{"formula": "fcc Cu(110)/M'-GdTaO4(001) stack, lattice match 3", "xc": "r2SCAN+rVV10", "shortest interfacial contact distance [Å]": 1.96, "interface dipole barrier [eV]": 0.561}